Q: What does r2SCAN meta-GGA give for monoclinic ordered Sc$_3$Hf$_{0.5}$Zr$_{0.5}$ [No. 6] (superlattice with a 1 + 1 repeat)?
A: The mean bond length at the Zr site for 12-fold coordination is 3.230 angstrom and the mean bond length at the Hf site for 12-fold coordination is 3.217 angstrom.